DFT results

At the DFT-r2SCAN level, a 2D sheet of monoclinic CdMnCl₄ (C2/m, no. 12) (2 monolayers) shows an ionization potential (IP) of 6.85 eV.
According to GW (G0W0@PBE), GaP (gallium(III) phosphide) has a theoretical band gap of 2.08 eV. When it is measured, the band gap is 2.26 eV (approximate).
According to DFT-PBEsol, the (110) facet of thortveitite-type cadmium pyrovanadate (16.3 Å thin film) has a theoretical band gap of 2.50 eV.
At the DFT-PBEsol level, a (0001) thin film of Si₃N₄ (silicon nitride) (approx. thickness 7 Å, As instead of the outermost N) shows an average nearest-neighbor distance of 1.789 Å, a thickness t measured between outermost atomic centres of 8.265 Å and a distance from a substituted site to the nearest host atom in the film of 2.813 Å.
According to DFT (LDA), orthorhombic Mg₄AlInB₁₂ (Immm, no. 71) has a theoretical band gap of 0.00 eV.
According to DFT-PBE, the (001) facet of orthorhombic CaGe (Cmcm, no. 63) (15.7 Å thin film) has a theoretical band gap of 0.00 eV.
According to MACE-MPA-0 (machine-learned potential), rhombohedral Pt₃PdBiSb₇ (R3, no. 146) has a transverse sound velocity vt of the polycrystalline aggregate of 1.974 km/s and an elastic-constant Debye temperature TD of 227.8 K.
At the optB88-vdW level, Sc substituting for Ti in WTiO4 (Imm2) (1 in 4) shows a density of states within about 0.4 eV of the Fermi energy of 0.295 states/eV per atom.
According to r2SCAN+D3(BJ), a sheet of Hf2ZrSSe5 (Cm) (1 layer) has an EA of 5.00 eV.
At the DFT-PBEsol level, a neutral O interstitial in In5As4Sb (Cm) (30-atom cell, from the pure elements) shows a formation enthalpy of -1.03 eV.
At the DFT-PBEsol level, monoclinic Sc₄InN₅ (C2/m, no. 12) shows an average electron effective mass of 0.41 m0.
According to DFT-PBE, trigonal WSiC₂ (P3m1, no. 156) (remark: without LO-TO splitting) has a highest-frequency Γ mode without LO–TO splitting of 766 cm⁻¹.
According to DFT-r2SCAN, the point defect F_O in cubic HAlO₂ (Pa3̄, no. 205) (sublattice concentration 1/16) has a lattice parameter a of 4.868 Å, a mean separation between the doped site and its nearest neighbour (NN) of 1.532 Å and a volumetric strain based on volume per atom of 7.132 %.
According to PBEsol+D3, the (112̄0) facet of trigonal In₃AlP₄ (P3m1, no. 156) (10.2 Å thin film) has an EA of 3.77 eV.
At the vdW-DF-cx level, Ta2NbW3C5 (P1) (remark: doubtful: it includes the strain energy of another functional's geometry) shows a ΔE_mix vs. Cm Nb₃W₃C₅ and Cm Ta₃W₃C₅ of -1.320 meV/atom.
At the SCAN level, orthorhombic MgZnCd₂O₄ (Amm2, no. 38) shows a directionally averaged hole effective mass (harmonic mean) of 0.523 m0 and a ΔE_mix vs. Amm2 MgZn₃O₄ and Amm2 MgCd₃O₄ of -0.436 meV/atom.
At the vdW-DF-cx level, the (100) facet of orthorhombic Ga₃AsP₂ (Cmc2₁, no. 36) (5.8 Å thin film) (remark: doubtful: it includes the strain energy of another functional's geometry) shows a surface energy of 0.89 J/m2.
According to DFT-HSE06, a (101̄0) thin film of ZnSe (zinc(II) selenide) (approx. thickness 10 Å, S instead of the outermost Se) has an EA of 3.42 eV.
At the DFT-PBEsol level, monoclinic Al₂B₂PN₃ (Pm, no. 6) shows a ΔE_mix vs. Pmc21 AlBN₂ and Pmc21 AlBP₂ of 367.5 meV/atom.
According to DFT-PBEsol, the (112̄0) facet of rhombohedral TiCrC₂ (R3̄m, no. 166) (4.4 Å thin film) (remark: doubtful) has a surface energy of 3.26 J/m2.
According to HSE06@PBE, the point defect Ga_In in cubic Al₃InN₄ (P4̄3m, no. 215) (sublattice concentration 1/4) has a theoretical maximum bandgap in the neighbourhood of the Fermi energy of 3.761 eV and a theoretical HOMO-LUMO energy gap ΔEHL of 3.761 eV.
At the DFT-PBE level, TaNbTe8 (P422) shows a transverse sound velocity vt of the polycrystalline aggregate of 1.692 km/s and an elastic-constant Debye temperature TD of 178.9 K.
At the DFT-r2SCAN level, the (112̄0) facet of trigonal GaAlNP (P3m1, no. 156) (3.5 Å thin film) shows an average nearest-neighbor distance of 1.923 Å, a slab thickness d between the centres of the outermost atoms of 2.720 Å and a minimum interatomic distance of 1.777 Å.
At the rev-vdW-DF2 level, a sheet of AgBiPCl (R3m) (1 layer) (remark: doubtful: the gap is so narrow that the bands may be inverted) shows a directionally averaged hole effective mass (harmonic mean) of 0.167 m0.
According to RPBE+D3, Cu2InAlO4 (R-3m) has a theoretical direct gap Eg,dir of 1.467 eV.
According to DFT-HSE06, the (112̄0) facet of rhombohedral KYS₂ (R3̄m, no. 166) (6.1 Å thin film) has a theoretical direct gap Eg,dir of 2.819 eV.
According to DFT-r2SCAN, the (001) surface of cubic RbBH4 (F-43m) (10.4 Å film) (remark: doubtful: it includes the strain energy of another functional's geometry) has a surface energy of 0.12 J/m2.
At the DFT-r2SCAN level, the (112̄0) facet of rhombohedral InGa₃AlP₅ (R3m, no. 160) (7.8 Å thin film) shows a surface energy of 0.83 J/m2.
According to rev-vdW-DF2, a 2D sheet of orthorhombic germanium monosulfide (Pnma, no. 62) (1-layer-thick film) has an average electron effective mass of 0.80 m0.
At the DFT-PBE level, TaNbC2 (P-6m2) shows a lattice parameter a of 3.709 Å and a length of lattice vector c of 4.431 Å.
According to DFT-r2SCAN, the (112̄0) facet of hexagonal ScCu₂N₂I (P6̄m2, no. 187) (6.5 Å thin film) has a density of states within about 0.2 eV of the Fermi energy of 0.666 states/eV per atom.
According to DFT-PBE, Na substituting for Mg in MgCd2ZnSe4 (I-4) (1 in 4) has a substitution energy E_sub of 1.84 eV.